Computed values

Crystal	Space group	System	Theory	Remark	Result
theta-Al$_{2}$O$_{3}$	-	Al monovacancy, charge 0, spin 3/2, on the Al site with 4 O at a mean 1.77 Å, about C2 symmetry	r2SCAN on HSE06 geometries	the ground state is unsure	spin population summed over all Al atoms -0.05 electrons; spin population summed over all O atoms 3.05 electrons
isolated neutral Sb–Pb diatomic system	-	lowest electronic state found, head-on collision, by centre-of-mass energy	scalar-relativistic Hartree-Fock	not checked against measurements; lacks spin-orbit coupling, which matters here	distance of closest approach r$_{0}$ at E = 1 eV 2.322 Å; distance of closest approach r$_{0}$ at E = 3 eV 2.137 Å; distance of closest approach r$_{0}$ at E = 10 eV 1.868 Å; distance of closest approach r$_{0}$ at E = 30 eV 1.600 Å; distance of closest approach r$_{0}$ at E = 100 eV 1.304 Å
diamond cubic Si	Fd-3m	Ge on Si's site next to interstitial N, charge -1, C1 symmetry, local vibrational mode: the 2nd highest of 2	HSE06 at r2SCAN's lattice	-	harmonic frequency calculated in the 64-atom host supercell with one k-point 694 1/cm
gas-phase dissociative ionization e⁻ + CuCp(CNMe) → CuCp + CNMe⁺ + 2 e⁻	-	CNMe: methyl isocyanide	PBE0-D3(BJ)//ωB97X-D3(BJ)	not checked against measurements	thermochemical threshold E$_{th}$(0 K) 13.45 eV
baddeleyite (ZrO$_{2}$)	-	H in an interstitial position complexed with an O monovacancy, charge +1, on the O site with 3 Zr at 2.05 to 2.16 Å	DFT-r2SCAN	the H fills the vacancy	Bader charge of one O atom 4.2 Å from the defect center -1.35 e; Bader charge of one O atom 4.3 Å from the defect center -1.35 e
the gas-phase reaction AsCl2 → AsCl + Cl	-	-	ωB97M-V//PBE0-D3(BJ)	-	enthalpy of bond dissociation at 298 K 309.4 kJ/mol; ΔG$_{rxn}$ at 298 K and 1 bar 276 kJ/mol; ΔG$_{rxn}$ at 500 K and 1 bar 253 kJ/mol; ΔG$_{rxn}$ at 700 K and 1 bar 229 kJ/mol
bare Cu(110) surface	-	etch step NF3(g) → F (on 2 Cu) + NF2 (on 2 Cu) (NF3 breaking its N-F bond), 1.08 nm² cell	r2SCAN+rVV10	not checked against measurements	energy of adsorption before the reaction step (negative if bound) -0.36 eV; E(product) − E(separated reactants) -2.95 eV
amorphous oxide with a metal composition of In:Ga:Zn = 3:2:1	-	In atom (bonded to 5 O; 3.49 Å from the defect) at interstitial H (charge +1; as a hydroxyl; nearest metals Ga at 2.4 Å, Ga at 2.7 Å, In at 2.8 Å, Ga at 3.1 Å and Ga at 3.4 Å)	HSE06 on r2SCAN geometries	such values missed their lab check, which had only other elements; a learned potential made the glass	QCC C_Q for In-115 245 MHz
HF-induced Si-Br cleavage in Si(SiH$_{3}$)$_{3}$-Br (halogen-etched Si cluster model, aqueous)	-	3 further explicit waters, etchant at 1 mol/L, associative path	ωB97M-V/C-PCM//B3LYP-D4	this method missed its lab check; rough, as its top isn't a saddle	effective activation Gibbs energy at 25 °C (maximum rise above the lowest preceding minimum, reactants included) 40.6 kJ/mol; log10 of the Eyring rate constant per bond (s⁻¹) at 25 °C and 1 M etchant 5.7
the aqueous cleavage of the Ge-Si bond of Ge(SiH3)(OH)2-SiH3 (a cluster model of SiGe) by HF2⁻ with NH4⁺	-	3 further explicit waters, etchant at 1 mol/L, its parts already together, associative path	LC-ωPBE-D3(BJ)/SMD//B3LYP-D4	this method missed its lab check; ωB97M-V's barriers for Ge and SiGe are far above those from measured etch rates	effective activation Gibbs energy at 25 °C (maximum rise above the lowest preceding minimum, reactants included) 148.1 kJ/mol; per-bond log10 TST rate (rate in s⁻¹) for 1 M preassociated etchant at T = 25 °C -13.1
dissociation of adsorbed CH$_{3}$C(CH$_{2}$)NCHC into adsorbed CH$_{2}$C(CH$_{2}$)NCHC and an adsorbed H atom on Ni-terminated δ-Ni$_{2}$Si(100) (axes b < a < c)	-	-	r2SCAN+rVV10//rev-vdW-DF2	the same calculation in rev-vdW-DF2 missed its lab check; the surface itself rearranges	forward barrier E$_{a}$,fwd, referenced to the adsorbed reactant 0.87 eV
BN	F-43m	Fe on B's site, neutral, 5 unpaired electrons	HSE06 (partly with r2SCAN force constants) + T-matrix	not checked against measurements; leaves out scattering by the defect's spin or reorientation	ν$_{res}$ for phonon scattering 7.1 THz
ruthenium at the Σ3 (110) twist boundary in body-centered cubic molybdenum	-	one solute atom per 0.84 nm²	RPBE	only its sign in r2SCAN was checked against measurements	Rice-Wang ΔW$_{sep}$ per solute, most favorable free-surface site on either side of the fracture (< 0 embrittling) -0.21 eV
AlH(CH3)2 adsorbed on Al-terminated θ-CuAl2(001) precovered with 15.7 Al per nm²	-	1.46 nm² cell	optB88-vdW//rev-vdW-DF2	the same calculation in rev-vdW-DF2 missed its lab check on clean surfaces	adsorption energy E$_{ads}$ (negative = bound) -1.42 eV; weakening of adsorption relative to the clean surface (positive if weaker) 0.15 eV
reaction of 2 Ru(CO)$_{5}$(g) with 3 SiH$_{3}$N(CH$_{3}$)$_{2}$(g) to give Ru$_{2}$Si$_{3}$(s), 3 CH$_{3}$NCH$_{2}$(g), 10 CO(g) and 6 H$_{2}$(g)	-	-	RPBE//rev-vdW-DF2	this method missed its lab check, putting depositions too far uphill	reaction energy (electronic) 6.93 eV; ΔG at 200 °C with each gas at 1 bar -2.98 eV; ΔG at 300 °C with each gas at 1 bar -4.79 eV; ΔG at 400 °C with each gas at 1 bar -6.60 eV
amorphous oxide with a metal composition of In:Ga:Zn = 2:1:2	-	Zn atom (bonded to 5 O; 3.90 Å from the defect) at an O vacancy (charge 0; the missing O was bonded to 1 In, 1 Ga and 1 Zn; nearest metals Ga at 1.6 Å, Zn at 1.6 Å, In at 2.0 Å, In at 3.5 Å and Ga at 3.6 Å)	HSE06 on r2SCAN geometries	such values missed their lab check; a learned potential made the glass; the sign means little, as η is near 1	zinc-67 quadrupolar coupling C_Q 5.6 MHz
amorphous InGaO_x (In/Ga = 3/1)	-	O atom (bonded to 2 In and 1 Ga at 1.83 to 2.15 Å), defect-free, quenched sample 3	DFT-r2SCAN	such values missed their lab check; a learned potential made the glass	C_Q (e²qQ/h) of ¹⁷O 4.52 MHz; η$_{Q}$ 0.25
AlH$_{2}$I(ads) → AlHI(ads) + H(ads) on NiAl(110) with mixed Al/Ni termination	-	-	RPBE//rev-vdW-DF2	the top lies below the separated reactants or products	forward barrier E$_{a}$,fwd, referenced to the adsorbed reactant -0.01 eV; transition-state energy relative to the gas-phase reactant -1.48 eV
Si–N bond scission by aqueous HF/HCl in the SiN_x model cluster SiF$_{3}$-NHSiH$_{3}$	-	3 further explicit waters, etchant at 1 mol/L, its parts already together, associative path	LC-ωPBE-D3(BJ)/SMD//B3LYP-D4	this method missed its lab check	free energy of the fourth transition state (Si–N bond breaking with hydrogen transfer) with respect to the isolated reactants at 25 °C 19.1 kJ/mol; free energy of the product complex with respect to the isolated reactants at 25 °C -58.5 kJ/mol
glassy ZrSiO$_{4}$	-	reaction Zr-O + H2O → Zr-OH + H-O of one molecule with one Zr-O bond, at one 2.23 Å bond picked as typical, with the attacked Zr bonded to 7 O, and the leaving O to 4 Zr at angles of 97°, 109° and 140° to the bond	transition-state theory on r2SCAN+rVV10	not checked against measurements; a learned potential made the glass; other bonds change too; may be several orders of magnitude too high; the search is unsure in glasses with a metal; rough, as the saddle's unstable mode wasn't resolved; the attacked bond doesn't fully break; no tunnelling or back reaction	reaction rate per bond at 25 °C in equilibrium with a gas reservoir at 1 bar (log10 of the value in s⁻¹) -15.9
bixbyite In$_{2}$O$_{3}$	Ia$\bar{3}$, cubic	H in an interstitial position complexed with Si on the In site, charge +2, C1 symmetry, local vibrational mode: the 3rd highest of 7, a bend or wag of H across its bond to O	DFT-r2SCAN	-	fractional contribution of the defect's hydrogen atom to the kinetic energy of the mode 0.94; fraction of the mode's kinetic energy on one O atom 0.98 Å from the defect H atom 0.04; displacement angle θ relative to ⟨110⟩ (defect H) 7 deg
dipolar dissociation (DD) channel e⁻ + TiH$_{2}$Cl$_{2}$ → H⁻ + [TiHCl$_{2}$]⁺ + e⁻ (gas phase)	-	-	ωB97M-V//ωB97X-D3(BJ)	not checked against measurements; a ground state's spin is unsure	thermochemical threshold E$_{th}$(0 K) 10.19 eV
the reaction Ti(CH3C(CH2)CH3)F3* → TiF3* + CH3C(CH2)CH3* on Al-terminated γ-TiAl(110)	-	-	harmonic transition-state theory on optB88-vdW//rev-vdW-DF2	the same calculation in rev-vdW-DF2 missed its lab check on barriers	decadic logarithm of the forward rate coefficient in s⁻¹ at 200 °C 4.1; decadic logarithm of the forward rate coefficient in s⁻¹ at 300 °C 5.6; decadic logarithm of the forward rate coefficient in s⁻¹ at 400 °C 6.6; log10 of the reverse rate coefficient in s⁻¹ per surface site at 300 °C, for unit coverages of the reacting species 6.7
C-decorated interface (7.8 C/nm²) between two B20 CoSi(001) crystals	-	listed from the bottom up, close-packed rows parallel	LDA + Landauer transport	the same calculation in r2SCAN missed its lab check on sharp joins of pure metals; an idealized interface; sensitive to the cell, as the crystal has few channels; its magnetic state is unsure; a lower structure may exist	spin-up specific resistance 82.6 fΩ m²; specific resistance of the spin-down channel 82.7 fΩ m²